Calculated properties

gaseous GaMe2(OPh), name: dimethyl(phenoxo)gallium | binary-encounter-Bethe (BEB) theory on G0W0 levels//ωB97X-D3(BJ) (remark: not checked against measurements) | rate coefficient for ionization by electron impact (Maxwell–Boltzmann distribution, k_BT_e = 2 eV) 8.9e-16 m³/s | rate coefficient for ionization by electron impact (Maxwell–Boltzmann distribution, k_BT_e = 3 eV) 6.2e-15 m³/s | rate coefficient for ionization by electron impact (Maxwell–Boltzmann distribution, k_BT_e = 5 eV) 3.6e-14 m³/s | rate coefficient for ionization by electron impact (Maxwell–Boltzmann distribution, k_BT_e = 10 eV) 1.8e-13 m³/s
t-Hf0.5Zr0.5O2 (101) slab in vacuum (P42/nmc, 8 cation layers), orientation referred to a 3.6 Å × 3.6 Å × 5.2 Å cell, cation planes alternately Hf and Zr, 4 surface O per 45 Å² on each face replaced with 2 F apiece | r²SCAN on r²SCAN+rVV10 geometries (remark: not checked against measurements; it may have no barrier to the lower form; only metastable) | surface energy (mean of both faces, relative to the crystal and free HF and H2O at 0 K) -1.12 J/m^2 | excess energy over the bulk monoclinic (P21/c) polymorph and free HF and H2O molecules at 0 K -83.2 meV per cation | ΔE per O → 2 F exchange vs. the bare slab (HF in, H2O out, negative if favorable) -1.688 eV | absolute difference in E_vac between the top and bottom surfaces 0.10 eV
gaseous Ga(CH3S)F2 | ωB97X-D3(BJ) | molecular dipole moment 3.05 D
interstitial O in amorphous In-Ga-Zn oxide (In:Ga:Zn = 2:1:3), at a site where it rests at charge 0 as a peroxide ion, with O bonded to Zn at 1.95 Å, Zn at 2.13 Å, In at 2.24 Å, and O bonded to Zn at 2.02 Å, Ga at 2.16 Å, Zn at 2.47 Å, Fermi level at the conduction band minimum, against ½O2 | HISS (remark: a learned potential made the glass; not checked against measurements, and a related check on crystals missed; a single hole may be bound too weakly; one site in one model; a lower form of another sort isn't counted) | energy of formation for charge state -1 0.32 eV
orthorhombic ZrSi2 [No. 63], K diffusion by exchange with a vacancy, substitutional on the Si site, bound to V_Si, lattice parameters c < a < b | RPBE on r²SCAN geometries (remark: the same calculation in r2SCAN missed its lab check) | activation energy for diffusion with a frozen-in vacancy concentration 0.75 eV
cyclo[CCHCHCHCH]* -> CHCHCHCCH* on Co/Si-terminated CoSi2(110) | r²SCAN+rVV10//rev-vdW-DF2 (remark: the same calculation in rev-vdW-DF2 missed its lab check; the saddle is mainly another motion than the bond's breaking) | barrier height from the adsorbed reactant to the transition state 1.10 eV
diamond-cubic Ge [No. 227], Sb–B defect pair (Sb(Ge)–B(Ge)), at the measured lattice, charge 0, C3v symmetry, local vibrational mode: the highest of 2, 2-fold degenerate | RPBE | harmonic frequency calculated in the 64-atom host supercell with one k-point 572 cm-1
clean Al(111) surface after addition of 3.6 O/nm², recoil ejection of Al from the surface, outward normal recoil of Al (6 Al-Al, 2 Al-O surface bonds, depth 0.61 Å below the top atom), cell area 0.83 nm², 0 K | r²SCAN molecular dynamics (remark: not checked against measurements) | residual outward Ek of escaped Al (est., E_recoil = 6.779 eV) 0.12 eV | residual outward Ek of escaped Al (est., E_recoil = 9.051 eV) 2.59 eV
cluster of 4 gold atoms on the molybdenum (110) surface with half a monolayer of oxygen ordered (2×1) in threefold hollow sites, minimum-energy surface-parallel geometry | r²SCAN+rVV10 | min. d(Au–Au), intracluster 2.50 angstrom | closest contact with a surface O atom 2.26 angstrom | Bader charge transfer from the cluster to the support (positive when the cluster loses electrons) -0.51 e | net spin magnetisation of the cluster by Hirshfeld partitioning 0.0 Bohr magnetons | cluster/support interaction energy with the isolated cluster kept at its adsorbed geometry (positive for attraction) 6.40 eV
C dangling bond bonded to three Si atoms near the interface between nitrided SiO2 and the polar faces of 4H-SiC, 0.9 Å into the 4H-SiC from interface 2, the C face, (000-1), of 4H-SiC against nitrided SiO2, total charge 0, reaction: C-H + H′2 → C-H′ + HH′ | HSE06 + transition-state theory with a kT/h prefactor (remark: one path at one site in one model; this method missed its lab check) | log10(kf/s⁻¹) with zero-point energy correction at 125 °C -17.4 | log10(kf/s⁻¹) with zero-point energy correction at 400 °C -4.8 | zero-point-corrected log10 of the reverse reaction rate in s⁻¹ at 125 °C -17.4 | zero-point-corrected log10 of the reverse reaction rate in s⁻¹ at 400 °C -4.8
aminated (001) surface of monoclinic HfO2 with 3.8 bridging NH2 and 3.8 bridging OH groups per nm², F atom (bonded to N of the surface) of reacted F2 (split into F (on N) and F (on Hf)), at a coverage of 0.95/nm² | HSE06 ΔSCF on r²SCAN+rVV10 geometries (remark: not checked against measurements; the surface is metastable, as it has a lower form; other products may be lower; less sure, as electrons probably drifted into a level that the hole pulls down) | F 1s binding energy shift relative to F bonded to F in gas-phase F2 -5.12 eV
reaction OH* → H* + O* on Ru/Si-terminated CsCl-type RuSi(110) precovered with 13.4 O per nm², slab area 0.97 × 10⁻¹⁴ cm² per cell | r²SCAN+rVV10//rev-vdW-DF2 (remark: the same calculation in rev-vdW-DF2 missed its lab check on clean surfaces' barriers; the surface itself rearranges; the layer rearranges into a lower form than its reference; the layer has a lower arrangement that the search missed; the barrier may be too high, as the path starts above the reactants' lowest state; counts from the reactant's rearranged layer; the top may be too high, as its layer is in a higher form than the reactant's; may include a further rebuilding of the surface) | barrier height from the adsorbed reactant to the transition state 1.86 eV
interstitial H in amorphous In-Sc oxide (In:Sc = 5:1), charge -1, with H bonded to In at 1.88 Å, In at 1.97 Å, and 2.56 Å from the nearest O | DFT-r2SCAN (remark: a learned potential made the glass; this method's wavenumbers just missed their lab check) | top harmonic frequency among the H vibrations 1513 cm-1 | QB(H) -0.47 e
TaC [Fm-3m], interstitial I, most stable site, I takes a site of C and pushes that atom out, I next to 6 Ta and 12 C, host C displaced off the lattice sites, I taken from I2 gas | r²SCAN+rVV10 on rescaled r²SCAN geometries (remark: not checked against measurements; the small cell strains the interstitial, raising its energy) | solution energy E_sol excluding zero-point energy 14.06 eV | energy of dissolution (r2SCAN ZPVE included) 14.09 eV
otherwise H-covered 4H-SiC(0001) with bilayer steps, reaction SiH3Cl(g) → SiH3* + Cl* (dissociative adsorption) at two neighbouring atoms of a step's edge (bare C and bare C), 2.62 nm² cell | RPBE//r²SCAN+rVV10 (remark: not checked against measurements) | pre-reaction adsorption energy, negative when bound 0.15 eV | reaction energy ΔE, separated reactants → product -0.86 eV
SiF3-CH2NH2 cluster (modelling a low-k film, as deposited or after a plasma) undergoing H3O⁺-assisted hydrolysis of its Si-C bond in water, 3 additional explicit water molecules, 1 M etchant, associative mechanism | PBE0-D3(BJ)/SMD//B3LYP-D4 (remark: this method missed its lab check) | ΔG of the reactant complex vs. separated reactants (25 °C) -13.3 kJ mol⁻¹ | Gibbs energy of the first transition state relative to the separated reactants (2 Si-O bonds form, 25 °C) 10.9 kJ/mol | G(adduct intermediate) − G(separated reactants) at 25 °C -24.2 kJ mol⁻¹ | Gibbs free energy of TS2 (Si–C bond cleavage with H transfer) relative to the separated reactants at 25 °C 85.0 kJ mol⁻¹ | ΔGPC relative to isolated reactants (T = 25 °C) -131.8 kJ mol⁻¹